Simulation summary

Q: What does DFT-r2SCAN give for the Ru5Sc4W (110) surface in P4/mmm (6.6 Å thin film)?
A: The computed band gap is 0.0 eV.

Task: estimate the optB86b-vdW result for MgAg2TeSe4 in Imma.
Answer: computed band gap 0.0 eV

Task: estimate the r2SCAN+rVV10 result for the AlCoCu (100) surface in P21/m (3.8 Å thin film).
Answer: work function 4.5 eV

Q: What does DFT (LDA) give for the Fe2Si4Zr3 (010) surface in C2/m (7.8 Å thin film)?
A: The work function is 4.3 eV.

Task: estimate the DFT-r2SCAN result for the CrNTa (10-10) surface in P31m (17.5 Å thin film) (remark: doubtful: a missing or small moment may come from starting with too little spin, or none).
Answer: work function 4.1 eV

Q: What does rVV10 give for a 2D sheet of O4TaW in Cm (number of layers: 1)?
A: The density of states within about 0.2 eV of the Fermi level is 0.374 states/eV per atom.

Task: estimate the MS0 result for the Au4RhSc5 (110) surface in P4/mmm (9.4 Å thin film).
Answer: work function 3.7 eV

Q: What does DFT-r2SCAN give for Mg3Rh2Zn4 in C2/m?
A: The density of states within about 0.2 eV of the Fermi level is 0.320 states/eV per atom.

Q: What does r2SCAN+SOC give for Nb substituting for Ti in Zr5Ti2N7 in I4/mmm (25% Nb)?
A: The density of states within about 0.4 eV of the Fermi level is 0.387 states/eV per atom.

Q: What does DFT-PBEsol give for a cadmium-for-zinc substitution (Cd_Zn) in stannite-type Cu2S4SnZn (substituted fraction x = 1/4)?
A: The substitution energy is 0.5 eV.

Q: What does DFT-r2SCAN give for a neutral Co vacancy (next to 11 Co and 1 Ti) in TiCo8 in I4/mmm (27-atom cell) (remark: doubtful)?
A: The mean outward shift of the defect site's first shell of neighbours is -0.027 Å and the largest shift of a host atom is 0.207 Å.

Q: What does DFT-HSE06 give for a phosphorus-for-sulfur substitution (P_S) (site 1 of 2) in AgAuS4 in P2/c (substituted fraction x = 1/16)?
A: The computed widest gap near the Fermi level is 0.369 eV and the computed gap between filled and empty levels is 0.000 eV.

Task: estimate the DFT-r2SCAN result for Ca4Ir in I41/amd.
Answer: volume 34 Å³ per atom

Task: estimate the DFT-PBEsol result for a hafnium-for-niobium substitution (Hf_Nb) (site 1 of 5) in C3N5Nb5V3 in P3m1 (doped with 5% hafnium).
Answer: density of states within about 0.4 eV of the Fermi level 0.532 states/eV per atom

Q: What does rSCAN give for Ag2AuVSe4 in P-42m?
A: The volume is 29 Å³ per atom.

Q: What does r2SCAN+SOC give for a bismuth-for-niobium substitution (Bi_Nb) in B2Nb in P-3m1 (substituted fraction x = 1/18)?
A: The density of states within about 0.4 eV of the Fermi level is 0.333 states/eV per atom.

Q: What does DFT-HSE06 give for a neutral arsenic-on-indium antisite defect (As_In) in AlAs4Ga2In in Pmm2 (32-atom cell, μi = μi(pure element)) (remark: doubtful: it includes the strain energy of another functional's geometry)?
A: The formation energy is 2.1 eV.

Q: What does DFT-PBEsol give for HfZr2Au in P4/mmm?
A: The density of states within about 0.4 eV of the Fermi level is 0.820 states/eV per atom.

Q: What does DFT-PBEsol give for an aluminum-for-boron substitution (Al_B) in BLaNi4 in P-31m (substituted fraction x = 1/6)?
A: The density of states within about 0.4 eV of the Fermi level is 0.599 states/eV per atom.

Task: estimate the DFT-r2SCAN result for BaMo2O16SrV4 in C2/m (remark: doubtful: the cell and its end members may not have kept one structure).
Answer: energy of mixing from BaV2MoO8 and SrV2MoO8 in the P-3m1 structure 1.072 meV/atom

Q: What does SOGGA give for a lead-for-phosphorus substitution (Pb_P) in FePSe in P21/c (substituted fraction x = 1/12) (remark: doubtful: it includes the strain energy of another functional's geometry)?
A: The substitution energy is 2.8 eV.

Q: What does DFT-r2SCAN give for Ir12Ni3Ru in Immm?
A: The volume is 14 Å³ per atom.

Q: What does DFT-PBEsol give for Ge2Mo3Si4 in C2?
A: The volume is 14 Å³ per atom.

Q: What does PBEsol+DMFT give for a neutral missing carbon atom (v_C) (site 1 of 5) in C5Nb2Si3 in P3m1 (supercell size: 40 atoms)?
A: The largest lasting moment of a d shell in the paramagnet is 0.096 μB and the largest instantaneous moment of a d shell is 1.636 μB.